DFT results

binary-encounter-Bethe (BEB) theory on Hartree-Fock orbitals with an ωB97M-V threshold run on gaseous MoHF3, name: trifluorohydridomolybdenum (remark: not checked against measurements; Hartree-Fock's electronic state may differ from DFT's) finished: electron-impact total ionization cross section (TICS) at 10 eV = 0.00396 Å², electron-impact total ionization cross section (TICS) at 12 eV = 0.157 Å², electron-impact total ionization cross section (TICS) at 15 eV = 0.457 Å², electron-impact total ionization cross section (TICS) at 20 eV = 1.34 Å², electron-impact total ionization cross section (TICS) at 30 eV = 3.60 Å², electron-impact total ionization cross section (TICS) at 50 eV = 5.85 Å²
binary-encounter-Bethe (BEB) theory on Hartree-Fock orbitals with an ωB97M-V threshold run on gaseous RuBr2(CO)2, name: dibromodicarbonylruthenium (remark: not checked against measurements; Hartree-Fock's electronic state may differ from DFT's) finished: electron-impact total ionization cross section (TICS) at 10 eV = 0.235 Å², electron-impact total ionization cross section (TICS) at 12 eV = 1.13 Å², electron-impact total ionization cross section (TICS) at 15 eV = 3.30 Å², electron-impact total ionization cross section (TICS) at 20 eV = 6.78 Å², electron-impact total ionization cross section (TICS) at 30 eV = 11.9 Å², electron-impact total ionization cross section (TICS) at 50 eV = 16.1 Å²
binary-encounter-Bethe (BEB) theory on Hartree-Fock orbitals with an ωB97M-V threshold run on gaseous GaCp, name: (cyclopentadienyl)gallium (remark: not checked against measurements) finished: electron-impact total ionization cross section (TICS) at 10 eV = 0.679 Å², electron-impact total ionization cross section (TICS) at 12 eV = 1.89 Å², electron-impact total ionization cross section (TICS) at 15 eV = 3.45 Å², electron-impact total ionization cross section (TICS) at 20 eV = 6.30 Å², electron-impact total ionization cross section (TICS) at 30 eV = 10.4 Å², electron-impact total ionization cross section (TICS) at 50 eV = 13.6 Å²
binary-encounter-Bethe (BEB) theory on Hartree-Fock orbitals with an ωB97M-V threshold run on gaseous HfCl3(NHtBu), name: (tert-butylamido)trichlorohafnium (remark: not checked against measurements; Hartree-Fock's electronic state may differ from DFT's) finished: electron-impact total ionization cross section (TICS) at 10 eV = 0.0878 Å², electron-impact total ionization cross section (TICS) at 12 eV = 0.366 Å², electron-impact total ionization cross section (TICS) at 15 eV = 2.25 Å², electron-impact total ionization cross section (TICS) at 20 eV = 8.02 Å², electron-impact total ionization cross section (TICS) at 30 eV = 16.2 Å², electron-impact total ionization cross section (TICS) at 50 eV = 23.0 Å²
binary-encounter-Bethe (BEB) theory on Hartree-Fock orbitals with an ωB97M-V threshold run on gaseous Rh(hfac)(CO)2, name: dicarbonyl(hexafluoroacetylacetonato)rhodium (remark: not checked against measurements; Hartree-Fock's electronic state may differ from DFT's) finished: electron-impact total ionization cross section (TICS) at 10 eV = 0.129 Å², electron-impact total ionization cross section (TICS) at 12 eV = 0.501 Å², electron-impact total ionization cross section (TICS) at 15 eV = 1.58 Å², electron-impact total ionization cross section (TICS) at 20 eV = 4.15 Å², electron-impact total ionization cross section (TICS) at 30 eV = 11.3 Å², electron-impact total ionization cross section (TICS) at 50 eV = 19.5 Å²
binary-encounter-Bethe (BEB) theory on Hartree-Fock orbitals with an ωB97M-V threshold run on gaseous LaCl2(NHMe), name: dichloro(methylamido)lanthanum (remark: not checked against measurements; Hartree-Fock's electronic state may differ from DFT's) finished: electron-impact total ionization cross section (TICS) at 10 eV = 0.175 Å², electron-impact total ionization cross section (TICS) at 12 eV = 0.635 Å², electron-impact total ionization cross section (TICS) at 15 eV = 3.00 Å², electron-impact total ionization cross section (TICS) at 20 eV = 6.88 Å², electron-impact total ionization cross section (TICS) at 30 eV = 11.8 Å², electron-impact total ionization cross section (TICS) at 50 eV = 15.9 Å²
binary-encounter-Bethe (BEB) theory on Hartree-Fock orbitals with an ωB97M-V threshold run on gaseous MoOBr3, name: tribromooxomolybdenum (remark: not checked against measurements; its ionization threshold is unsure; Hartree-Fock's electronic state may differ from DFT's) finished: electron-impact total ionization cross section (TICS) at 10 eV = 0.0938 Å², electron-impact total ionization cross section (TICS) at 12 eV = 0.357 Å², electron-impact total ionization cross section (TICS) at 15 eV = 2.35 Å², electron-impact total ionization cross section (TICS) at 20 eV = 6.32 Å², electron-impact total ionization cross section (TICS) at 30 eV = 11.4 Å², electron-impact total ionization cross section (TICS) at 50 eV = 15.2 Å²
binary-encounter-Bethe (BEB) theory on Hartree-Fock orbitals with an ωB97M-V threshold run on gaseous Al2Me6, name: trimethylaluminium dimer (remark: not checked against measurements) finished: electron-impact total ionization cross section (TICS) at 10 eV = 0.122 Å², electron-impact total ionization cross section (TICS) at 12 eV = 0.907 Å², electron-impact total ionization cross section (TICS) at 15 eV = 3.09 Å², electron-impact total ionization cross section (TICS) at 20 eV = 8.85 Å², electron-impact total ionization cross section (TICS) at 30 eV = 16.7 Å², electron-impact total ionization cross section (TICS) at 50 eV = 22.8 Å²